Compound & Space group & System & Theory & Remark & Result \\
\hline
K2TeS2 & Cmc21 & - & MS2 & - & calculated band gap 1.41 eV \\
Ag$_2$Au$_2$Al & C2/m, #12 & - & r2SCAN & - & volume 16.9 Å^3/atom \\
AuGa$_5$Te$_8$ & P$\bar{4}$2m, #111 & - & PBEsol & - & lowest Γ-point phonon frequency excluding acoustic modes (imaginary reported as negative) 28.74 1/cm; orientation-averaged phonon thermal conductivity at room temperature 1.702 W/(m·K); lattice thermal conductivity perpendicular to the c axis at room temperature 2.056 W/(m·K) \\
In$_2$Ga$_3$AlP$_6$ & Pmm2, #25 & on the lattice of In2Ga3AlAs6 & HSE06 & - & calculated band gap 1.42 eV \\
Mn$_3$Co$_4$Zn & R$\bar{3}$m, #166 & - & PBEsol & without LO-TO splitting & highest optical phonon frequency at Γ 283 1/cm \\
gamma TiAl & - & - & HSE06 & - & lowest Γ-point phonon frequency excluding acoustic modes (imaginary reported as negative) 277.2 1/cm \\
Cd2GeSiAsP3 & P1 & - & PBEsol & - & bulk modulus K 74 GPa \\
Cs₂MgPbTe₄ & I4̄2m & - & HSE06 & - & calculated direct gap E$_g$,dir 1.499 eV \\
K$_3$CrMo$_2$O$_6$ & C2/m, #12 & - & PBEsol & not the ground state & DOS within ~0.4 eV of E$_F$ 0.225 states/eV per atom; spin polarization near the Fermi level 6.63 %; highest spin magnetic moment among all atomic sites 2.373 Bohr magnetons \\
Ti$_2$Si$_2$O$_7$ & C2/m, #12 & - & AM05 & - & magnetic moment per atom 0.15 μB per atom \\
Cu$_2$CdGeSe$_2$Te$_2$ & C2, #5 & - & vdW-DF3-opt2 & - & calculated band gap 0.00 eV \\
WMoIrCo & Pmmm & +2.4% biaxial strain in the (001) plane & optPBE-vdW & - & lowest Γ-point phonon frequency excluding acoustic modes (imaginary reported as negative) 103.2 1/cm \\
SrCoZn$_6$ & P4/mmm, #123 & - & PBEsol+SOC & - & DOS within ~0.2 eV of E$_F$ 0.705 states/eV per atom; highest spin magnetic moment among all atomic sites 0.769 Bohr magnetons; maximum absolute site-resolved orbital moment m$_{orb}$ 0.068 Bohr magnetons \\
Sn$_5$Ge$_3$Si$_2$ & R3m, #160 & - & SevenNet-0 (machine-learned potential) & - & bulk modulus K 46 GPa \\
Ge₂STeSe₂ & Cm & - & r²SCAN+D3(BJ) & - & calculated direct gap E$_g$,dir 1.010 eV \\
CsSnH & P2$_1$/m, #11 & - & HSE06 & - & lowest Γ-point phonon frequency excluding acoustic modes (imaginary reported as negative) 45.39 1/cm \\
Na$_2$AcYSe$_4$ & P2/m, #10 & - & HSE06 & - & calculated direct gap E$_g$,dir 2.979 eV \\
Mn$_2$RhIn & F$\bar{4}$3m, #216 & - & r2SCAN & not the ground state & magnetic moment per atom 2.04 μB per atom \\
Y$_2$ScInN$_4$ & P4mm, #99 & +2% biaxial strain in the (001) plane & HSE06 & - & calculated direct gap E$_g$,dir 1.494 eV \\
NbVAl & Imma, #74 & - & MACE-MPA-0 (machine-learned potential) & - & volume 15.8 Å^3/atom \\
Nb$_2$Mo$_2$CN$_2$ & Imm2, #44 & - & SG4 & - & ΔE$_f$ -0.65 eV per atom \\
IrCoZnGa & F$\bar{4}$3m, #216 & - & MACE-MPA-0 (machine-learned potential) & - & volume 13.2 Å^3/atom \\
Rb$_2$HfBr$_6$ & Fm$\bar{3}$m, #225 & - & PBEsol & - & bulk modulus K 12 GPa \\
Mg$_3$Zn$_3$S$_5$Se & P3m1, #156 & - & r²SCAN+D3(BJ) & - & electron band mass 0.22 m₀ \\